Simulation summary

* oxidation by aqueous H2O2 of the Si–Si bond in silicon modeled as a Si(OH)3–SiH2OH cluster, 3 more waters included explicitly, 1 mol dm⁻³ etchant, oxidation proceeds stepwise: ωB97M-V/C-PCM//B3LYP-D4 (remark: this method missed its lab check; in ωB97M-V/SMD it lies below a neighboring minimum, so is no barrier from that side) relative free energy of the second transition structure (H transfer) at 25 °C, with the sum of the isolated reactants set to zero 61.6 kJ mol⁻¹
* V_O defect in the interface region of a-ZrO2 on a-SiO2, 0.3 Å deep in the a-SiO2 layer measured from interface 2, bonded to 1 Si and 2 Zr: HSE (remark: one site in one model; includes a wider rearrangement of the stack; this method missed its lab check) (+2/0) charge transition level above the VBM of amorphous ZrO2 4.19 eV, CTL (+2/0) depth below the a-ZrO2 CBM 0.87 eV, (+2/0) charge transition level above the VBM of amorphous SiO2 4.66 eV, CTL (+2/0) depth below the a-SiO2 CBM 2.82 eV
* F-terminated amorphous HfO2 (6.7 F nm⁻²), surface Hf atom (bonded to 5 O and F, and to N of the adsorbate; 3.3 Å below the adsorbate-free surface's top heavy atom) beside intact adsorbed Hf(NMe2)4, adsorption density 0.84 nm⁻²: PBEsol ΔSCF on r2SCAN+rVV10 geometries (remark: its lab check passed, but had no case like this; one small patch, and a learned potential made the glass; the surface is metastable, as it has a lower form; less sure for a transition metal in a compound) hafnium 4f7/2 core-electron binding energy shift (ΔCEBE) from the same level in the substrate 0.36 eV
* α-cristobalite SiO2(101) surface with 4.9 single silanol groups per nm², band of the La-O stretch of OH bonded to La (one mode per cell) at the reacting site before the step La-O-H* + HfCl4 → La-O-HfCl3* + HCl (earlier: LaCp3 binds at O-H and loses Cp as CpH, then H2O replaces the grafted group's Cp with OH, releasing CpH (twice)), A_cell = 1.6 nm²: GGA-PBEsol (remark: other bonds also changed, which the equation doesn't show) average length of the bonds undergoing the stretching vibration 2.125 angstrom
* purple plague (AuAl2) [Fm-3m, No. 225], freestanding 1.49 nm thick membrane with (110) surface orientation, made, decomposed using atomic-sphere projections, conduction along [1-10] at 300 K, film of 7 atomic planes: r²SCAN G_layer/G_total (ballistic, layer 1 from the top, Al/Au) 17.0 %, G_layer/G_total (ballistic, layer 2 from the top, Al/Au) 13.5 %, G_layer/G_total (ballistic, layer 3 from the top, Al/Au) 13.3 %, G_layer/G_total (ballistic, layer 4 from the top, Al/Au) 12.5 %
* monoclinic ZrO2 [P21/c], Ga on Zr's site next to Ta on Zr's site, charge +1, spin 1/2, about C1 symmetry, nucleus: Zr with 7 O at 2.04 to 2.30 Å, 2.3 Å from the atom with the most spin: r2SCAN on HSE06 geometries (remark: a lower, rearranged state exists; the isotropic part is numerically unsure by about 3 MHz; the isotropic part lacks core polarization; in a test radical the isotropic part was over 25% off the all-electron value) ⁹¹Zr isotropic hyperfine coupling constant 8.84 MHz
* bare Cu(100), band of the antisymmetric Cu-N stretch of N bonded to two C and two Cu (mixed with the skeletal bend at N bonded to two C and two Cu; one mode per cell) at the reacting site after the step SiMe3(NMe2) → SiMe3* + NMe2*, 1.0 nm² cell: rev-vdW-DF2 (remark: such values missed their lab check in r2SCAN+rVV10; the product may have lower forms) harmonic vibrational wavenumber ν̃ 380 cm-1
* an O vacancy with added F near the interface of SiO2 on relaxed Si0.5Ge0.5(001), 0.0 Å into the amorphous SiO2 from interface 1: HSE (remark: one site in one model; its depth differs with its charge; this method missed its lab check) one third of the trace of the 29Si hyperfine tensor A, atom with the most spin, charge state 0 -375.9 MHz
* one Mo adatom on 0.25 ML S/Ir(111): RPBE (remark: the same calculation in r2SCAN+rVV10 missed its lab check on metal adatoms; the adatom is metastable, as it's lower once it enters or rearranges the surface; the added element's arrangement is assumed) adsorption energy relative to the free atom (negative = bound) -4.287 eV
* amorphous In-Ga-Zn-O (In:Ga:Zn = 5:1:3), O atom (bonded to 2 Ga and 1 Zn at 1.89 to 2.03 Å), melt-quench model no. 5, without defects: HSE06 on r2SCAN geometries (remark: such values missed their lab check; a learned potential made the glass) ¹⁷O quadrupolar coupling constant C_Q 3.49 MHz
* gaseous V(O)H, name: hydridooxovanadium: G0W0@ωB97X-D3(BJ)//ωB97X-D3(BJ) (remark: not checked against measurements) vertical ionization energy from occupied level 7 (counted from the HOMO, degenerate levels as one) 12.5 eV, vertical ionization energy from occupied level 8 (counted from the HOMO, degenerate levels as one) 27.2 eV, vertical ionization energy from occupied level 9 (counted from the HOMO, degenerate levels as one) 27.8 eV
* interstitial O in amorphous In-Ga oxide (In:Ga = 1:5), mean over sites: r2SCAN + transition-state theory (remark: a learned potential made the glass; not checked against measurements; a lower hop is often missed) log10 Γ for the lowest-barrier hop of the extra oxide ion, Γ in s⁻¹, q = -2, 100 °C 2.0, log10 Γ for the lowest-barrier hop of the extra oxide ion, Γ in s⁻¹, q = -2, 250 °C 5.2, log10 Γ for the lowest-barrier hop of the extra oxide ion, Γ in s⁻¹, q = -2, 400 °C 7.0
* HCOOH adsorbed on fluorinated β-Ga2O3(010), with 2.9 terminal F and 8.7 bridging F per nm², coverage 0.73 per nm², intact: rev-vdW-DF2//r2SCAN+rVV10 (remark: not checked against measurements; the surface is metastable, as it has a lower form) adsorption energy E_ads (negative = exothermic) -1.43 eV
* 3C-gallium phosphide, O_P–Si_Ga complex, charge +1, spin 1/2, about Cs symmetry, nucleus: Ga with 4 P at 2.36 to 2.39 Å, 3.82 Å from the atom with the most spin, mean of 2 alike: r2SCAN on HSE06 geometries (remark: this charge is never the stable one) local spin population from Voronoi analysis 0.010 electrons
* amorphous In-Ga-Zn-O (In:Ga:Zn = 1:4:1), In atom (bonded to 6 O at 2.10 to 2.25 Å), melt-quench model no. 4, without defects: r²SCAN (remark: such values missed their lab check, which had only other elements; a learned potential made the glass) C_Q(¹¹⁵In) -60 MHz, asymmetry η_Q of the quadrupole coupling tensor 0.48
* In-for-Cu substitution at the (211) twin boundary in θ-CuAl2, one segregated atom for every 0.74 nm² of boundary: r²SCAN (remark: not checked against measurements; a lower, rearranged form isn't counted) change in ideal work of separation per segregant atom, Rice-Wang thermodynamic model, segregant at its most favourable site on either fracture surface (negative if embrittling) -1.83 eV, work of separation with solute minus that without, per area (solute at the most stable site of either fracture surface) -0.40 J/m2, free-surface segregation energy ΔE_seg^FS in CuAl2, relative to the solute on a substitutional bulk site, for the most stable site on either fracture surface (negative = segregation favored) -2.24 eV
* Sn diffusion along the Cu(111)/Ti-terminated TiN(111) coincidence interface, periodic interface cell with 4:3 surface cells, 30° between the lattices, TiN strain -2.4% × -2.4%: r²SCAN (remark: this method missed its lab check; an idealized interface) segregation energy relative to the most stable site in bulk Cu (negative = favourable) -0.36 eV
* single F-for-O substitution in an amorphous oxide with cation composition In:Ga:Zn = 1:3:2, O site, defect-free cell: d(O–Ga) = 1.79 Å, d(O–Zn) = 1.94, 2.10 Å, d(O–In) = 2.41 Å: HSE (remark: a learned potential made the glass; not checked against measurements; one site in one model) Fermi level, counted upwards from the conduction band minimum, at which the ion takes two electrons and parts into a neutral O vacancy and a distant ion (charge +1) -0.02 eV
* wz-AlN:Zn,Zr with 8.33% Zn and 8.33% Zr as percentages of all cation sites, (0001) layer, -1% biaxial strain, one quasi-random Al40Zn4Zr4N48 structure, lowest polarization-inversion path found with no constraint on the path, 48 formula units: GGA-PBEsol (remark: not checked against measurements) polarisation switching barrier 85.0 meV per formula unit
* HCO on acac-precovered Rh(111) (1.9 acac/nm²), 1.57 nm² cell, acac: acetylacetonate: rev-vdW-DF2 (remark: this method missed its lab check on clean surfaces; an adsorbed state may be short-lived; the clean surface's cell may differ in width) change in adsorption energy relative to the clean surface (positive = weaker binding) 0.06 eV
* Si(100)-(2×1), with one Cl on each dimer atom, one impact of a neutral 25 eV Ne atom, incident along the normal, on a line that passes 1.91 Å from Si 1.2 Å below the top and 0.14 Å from Si 2.5 Å below the top, slab at 0 K, depths below the host's highest atom, negative above it: r2SCAN molecular dynamics (remark: one trajectory, not a mean) E_kin,proj(t = 0.8 fs) 25.01 eV, E_kin,proj(t = 5 fs) 24.94 eV, E_kin,proj(t = 9.3 fs) 24.76 eV, E_kin,proj(t = 13.5 fs) 24.65 eV, E_kin,proj(t = 17.7 fs) 24.75 eV, E_kin,proj(t = 21.9 fs) 24.66 eV
* the transition state of the gas-phase protolysis SiCl2(OCH3)2 + CH3OH → SiCl(OCH3)3 + HCl, singlet path: ωB97X-D3(BJ) Si···Cl separation in the bond undergoing cleavage 2.45 angstrom, MBO of the breaking Si–Cl bond 0.62, H···O separation in the bond undergoing cleavage 1.00 angstrom, MBO of the breaking H–O bond 0.80, Si···O separation in the nascent bond 1.83 angstrom, Mayer bond order of the forming Si-O bond 0.71
* MoSi2 [I4/mmm], F migration by the interstitial mechanism, in the fastest direction, within the (001) plane, under 1 bar each of HF and H2, as if the solution stayed dilute and no compound formed: r2SCAN + harmonic transition-state theory (remark: not checked against measurements) base-10 logarithm of the permeability in atoms per meter per second at 100 °C -58.8, base-10 logarithm of the permeability in atoms per meter per second at 400 °C -24.6, base-10 logarithm of the permeability in atoms per meter per second at 800 °C -8.7
* alpha-gallium nitride, Cd_Ga–S_N complex, charge +1, spin 1/2, about C1 symmetry, nucleus: N with 3 Ga at 1.94 to 1.95 Å and 1 Cd at 2.21 Å, with the most spin: PBEsol on HSE06 geometries a_iso(¹⁴N) 6.06 MHz, dipolar hyperfine coupling T of ¹⁴N (A∥ = A_iso + 2T) 9.39 MHz, C_Q(¹⁴N) 0.96 MHz, local spin population from Voronoi analysis 0.198 electrons